Calculated properties

We ran rev-vdW-DF2 on HMe-amd adsorbed on Ni/Si-terminated NiSi(010) (axes b < a < c) (HMe-amd: N,N'-dimethylacetamidine) (remark: this method missed its lab check on binding energies) and found that its harmonic-oscillator adsorption free energy at 10 Pa, 200 °C is -0.76 eV, its harmonic-oscillator adsorption free energy at 10 Pa, 300 °C is -0.43 eV and its harmonic-oscillator adsorption free energy at 10 Pa, 400 °C is -0.12 eV. When SiF3I(ads) on Mo5Si3(110) with Si termination is calculated with r2SCAN+rVV10//rev-vdW-DF2 (remark: the same calculation in rev-vdW-DF2 missed its lab check on binding energies), the harmonic-oscillator adsorption free energy at 10 Pa, 200 °C is 0.80 eV, the harmonic-oscillator adsorption free energy at 10 Pa, 300 °C is 1.04 eV and the harmonic-oscillator adsorption free energy at 10 Pa, 400 °C is 1.27 eV. We ran rev-vdW-DF2 on Al(C2H5)2Cl adsorbed on Al/Cu-terminated η2-CuAl(001) (axes b < c < a) (remark: this method missed its lab check on binding energies) and found that its harmonic-oscillator adsorption free energy at 10 Pa, 200 °C is -0.41 eV, its harmonic-oscillator adsorption free energy at 10 Pa, 300 °C is -0.13 eV and its harmonic-oscillator adsorption free energy at 10 Pa, 400 °C is 0.14 eV. When Si-terminated HfSi(210) (lattice constants b < c < a) with adsorbed CH3Br is calculated with RPBE//rev-vdW-DF2 (remark: the same calculation in rev-vdW-DF2 missed its lab check on binding energies), the harmonic-oscillator adsorption free energy at 10 Pa, 200 °C is 0.80 eV, the harmonic-oscillator adsorption free energy at 10 Pa, 300 °C is 1.02 eV and the harmonic-oscillator adsorption free energy at 10 Pa, 400 °C is 1.24 eV.